Calculated properties

1. hexagonal PtSn, -2% axial strain in the [11-20] direction: optB88-vdW minimum optical phonon frequency ω_min at the Γ point (imaginary modes negative) 63.56 cm-1
2. Sr3InMnO6 [C2/c]: PBE+U formation enthalpy -2.64 eV per atom
3. Na2BiSbO6 [R3], (0001) biaxial strain, ε = -1%: PBE0@PBE computed direct band gap 4.151 eV
4. Pd4Se3S5 [R3], (0001) biaxial strain, ε = -0.8%: PW91 mean density of states in a window of roughly ±0.4 eV centred on EF 0.579 states/eV per atom
5. GaSe, atomically thin sheet: GGA-PBEsol minimum optical phonon frequency ω_min at the Γ point (imaginary modes negative) 53.54 cm-1
6. InSbOF5 [C2/m], +6.75% [001]/[010] shear strain: GGA-PBEsol mean distance to the closest neighbouring atom 1.981 Å, shortest F–X distance (X in the first shell) 1.903 Å, longest F–neighbour distance in the first coordination sphere 2.211 Å
7. Zr5CuSn3 [P6_3/mcm], uniaxial [0001] strain of +3%, laterally clamped: r²SCAN computed energy band gap 0.00 eV
8. In3GaP4 [Pmmm], pressurized to 3 GPa: PET-OMAD-S (machine-learned potential) mean atomic volume 19.0 A^3/atom